DFT results

* SrCo2Ga3 [Cmcm], neutral Co interstitial, 24-atom cell, from the pure elements: mBEEF (remark: doubtful: it includes the strain energy of another functional's geometry) formation energy 2.0 eV
* PtPdNi2 [R3m, No. 160], (11-20) slab, 8.0 Å film: HSE06 (remark: doubtful: it includes the strain energy of another functional's geometry) surface energy 1.7 J/m2
* Hf4ZnN2 [P21/m, No. 11], neutral N interstitial, 28-atom cell: r²SCAN+D3(BJ) density of states within about 0.4 eV of the Fermi level 0.265 states/eV per atom
* SrCaAu2Ga2 [P-3m1]: PBEsol calculated band gap 0.0 eV
* MgSO4 [I41/amd], (110) surface, 11.6 Å film: PBEsol surface energy 0.4 J/m2
* MgRh2BiO6 [R3, No. 146], neutral Rh-on-Bi antisite defect, 40-atom cell: SCAN (remark: doubtful: the average over energy may be far from the value at the Fermi level itself, and can even change the other way) density of states within about 0.4 eV of the Fermi level 0.294 states/eV per atom
* Ti3Te2Se2 [Pm, No. 6]: revTPSS (remark: doubtful: it includes the strain energy of another functional's geometry) formation energy -1.1 eV/atom
* cubic yttria [Ia-3, No. 206], H-on-O substitution, 1 in 24: HSE06 lattice constant a 10.60 Å, mean distance from the doped site to its 4 nearest neighbours 2.358 Å, change in volume per atom 0.245 %